Task: estimate the HSE result for LaAlO3 (space group C2/c, #15).
Answer: computed energy band gap 6.21 eV
When LaAlO3 (perovskite) is measured, the band gap is 5.6 eV (d-state bandgap).

Q: What does GGA-PBEsol give for YTaN2O (space group Ima2, #46)?
A: The electron band mass is 0.44 m_0.

Task: estimate the GGA-PBEsol result for the (100) surface of LaZnPO (space group P4/nmm, #129) (slab thickness = 8.0 Å).
Answer: electron affinity χ 2.71 eV

Task: estimate the LDA result for CsHO (space group Cmc21, #36).
Answer: computed energy band gap 3.43 eV

Task: estimate the r²SCAN result for TiTaRuCo (space group Pmmm, #47).
Answer: DOS near E_F (about ±0.4 eV) 0.487 states/eV per atom, near-E_F spin polarization 46.61 % and maximum local spin moment 1.627 μB

Task: estimate the GGA-PBEsol result for a La dopant on a Nb site in rhombohedral LiNbO3 (space group R3c, #161) (sublattice concentration 1/8).
Answer: total spin moment m_s of the cell 2 μB and maximum local spin moment 0.467 μB

Q: What does GGA-PBEsol give for a neutral vacant Cl site in CsAgSnCl6 (space group P312, #149) (27-site supercell, all Δμ = 0 relative to the elemental phases)?
A: The formation energy is 1.91 eV.

Q: What does SevenNet-l3i5 (machine-learned potential) give for CrTiCN (space group P4mm, #99)?
A: The bulk elastic modulus is 211 GPa.

Task: estimate the vdW-DF2 result for a sheet of ZrSnSe4 (space group Imm2) (2 layers) (remark: doubtful).
Answer: electron affinity χ 5.91 eV

Q: What does HSE give for an In dopant on a Mg site in MgHf2Zr (space group P4mm, #99) (sublattice concentration 1/9)?
A: The DOS near E_F (about ±0.4 eV) is 0.746 states/eV per atom.

Q: What does HSE give for the (11-20) surface of Zr4C2SbS (space group P-6m2) (8.5 Å film)?
A: The DOS near E_F (about ±0.2 eV) is 0.410 states/eV per atom.

Task: estimate the r²SCAN result for a neutral Ga vacancy (12-fold site) in Mg2La3Ga9 (space group C2/m) (28-atom cell, from the pure elements).
Answer: formation energy 1.35 eV

Task: estimate the MS0 result for the (11-20) surface of SrPbSe2 (space group R-3m) (8.7 Å film).
Answer: computed E_g (direct) 2.141 eV

Q: What does r²SCAN give for Pd6AuSb2 (space group C2/m)?
A: The cell volume per atom is 16.6 Å³/atom.

Task: estimate the HSE result for a neutral Ir vacancy (site 2 of 3) in Ca2Ir4ZnGa3 (space group P-4m2) (40-atom cell).
Answer: DOS near E_F (about ±0.4 eV) 0.290 states/eV per atom

Q: What does r²SCAN give for a (100) film of Y2RhSi2 (about 13 Å thick (on the ordered crystal's own axes), with Lu for the outermost Y)?
A: The electron work function is 3.65 eV.

Task: estimate the r²SCAN result for a thin film exposing the (110) face of Zr3RhN (thickness ≈ 9 Å, indices referred to the ordered cell).
Answer: electron work function 3.29 eV

Q: What does GGA-PBEsol give for a Lu dopant on a Rh site in A15 Cr3Rh (dopant: Lu, 25%)?
A: The a-axis length is 4.647 Å, the average bond length at the dopant site (12 nearest neighbors) is 2.720 Å and the lattice volume change on a per-atom basis is 4.951 %.

Task: estimate the r²SCAN result for the (010) surface of TiIrO4 (space group Pmn21) (9.1 Å film).
Answer: ⟨d_NN⟩ 1.904 Å, slab thickness between the outermost nuclei 8.678 Å and shortest interatomic distance 1.858 Å

Q: What does r²SCAN give for InSiCN (space group P3m1, #156)?
A: The arithmetic mean of the Voigt and Reuss shear moduli is 105.0 GPa, the E_VRH is 262.7 GPa, the elastic tensor component C11 is 322.5 GPa, the elastic tensor component C12 is 94.86 GPa, the elastic tensor component C13 is 79.22 GPa and the elastic tensor component C33 is 439.7 GPa.

Q: What does GGA-PBEsol give for the (11-20) surface of NaMgCuF6 (space group P312, #149) (slab thickness = 5.1 Å)?
A: The surface energy γ is 0.57 J/m^2.

Q: What does HSE give for the (11-20) surface of V3CrAl2C2 (space group P3m1, #156) (slab thickness = 7.2 Å)?
A: The computed energy band gap is 0.00 eV.

Q: What does r²SCAN give for the (010) surface of AgCu2AuSn2 (space group Cmcm, #63) (slab thickness = 12.6 Å) (remark: doubtful)?
A: The electron work function is 4.41 eV.

Task: estimate the GGA-PBEsol result for Rb2MgFeH6 (space group P-3m1, #164).
Answer: elastic tensor component C44 6.42 GPa, Poisson's ratio (Hill) 0.242, polycrystalline longitudinal elastic wave velocity v_l 3.692 km/s, aggregate shear-wave velocity V_S 2.153 km/s and Debye temperature from elastic wave velocities 290.3 K